Simulation summary

Q: What does r2SCAN give for ScRu3C in Pm-3m (r2SCAN structure)?
A: The ⟨v$_{F}$⟩ is 5.05 ×10⁵ m/s.

Q: What does LAK give for SrNiSn3 in I4mm (r2SCAN structure)?
A: The ⟨v$_{F}$⟩ is 7.45 ×10⁵ m/s.

Task: estimate the PBEsol result for BaSb$_{2}$ in P2$_{1}$/m, no. 11 (relaxed using the r2SCAN functional, b the shortest axis and c the longest) (remark: without dispersion, so weakly bound layers or chains may lie too far apart).
Answer: ⟨v$_{F}$⟩ 4.07 ×10⁵ m/s

Task: estimate the PBEsol result for Sc$_{5}$Re$_{2}$C$_{7}$ in Cmmm, no. 65 (DFT-r2SCAN optimised structure, c$_{0}$ < a$_{0}$ < b$_{0}$).
Answer: ⟨v$_{F}$⟩ 4.70 ×10⁵ m/s